Calculated properties

We ran PET-MAD-S 1.6 (machine-learned potential) on Zn$_4$Se$_3$Te (Cm) and found that its formation energy is -0.8 eV per atom.
When Al$_3$GaAu$_2$ (Pmmm) (at 9 GPa) is calculated with GGA-PBEsol (remark: doubtful: it relaxed to a cell whose proportions differ from the given one's by over 8%), the mean density of states in a window of roughly ±0.2 eV centred on E$_F$ is 0.318 states/eV per atom.
We ran r²SCAN on TiZrBa$_2$O$_6$ (P4/mmm) (+2% uniaxial strain along [001]) (remark: doubtful) and found that its m$_e$* is 0.74 m_e.
We ran GGA-PBEsol on CoNiF4 (Cmmm) (+3.6% biaxial strain in the (001) plane, other dimensions held) and found that its total magnetic moment per atom is 0.2 μ_B/atom.